Calculated properties

With r2SCAN meta-GGA, we obtain for RbLiZn3O4 (Cm) a modulus of rigidity (G) of 44 GPa and a Young's modulus of elasticity of 114 GPa.

With r²SCAN+rVV10, we obtain for Bi3OTe3 (P63/m, #176) a modulus of rigidity (G) of 10 GPa and a Young's modulus of elasticity of 29 GPa.

Calculations on NbPd5Ag2 (I4/mmm, #139) with r2SCAN meta-GGA yield a modulus of rigidity (G) of 60 GPa and a Young's modulus of elasticity of 160 GPa.

Calculations on NaHf3N4 (P63/mmc) with r2SCAN meta-GGA yield a modulus of rigidity (G) of 99 GPa and a Young's modulus of elasticity of 247 GPa.